First-principles data

Task: estimate the r²SCAN result for Hf4CoCuP2 (space group Pm).
Answer: P 3p PDOS per atom integrated over occupied states 3.8 and mean energy of the filled phosphorus 3p states measured from the Fermi level -4.61 eV

Task: estimate the r²SCAN+rVV10 result for Rb2TmYTe4 (space group P2/m).
Answer: Te 5p PDOS per atom integrated over occupied states 4.8 and occupied Te 5p band center relative to the valence band maximum -1.73 eV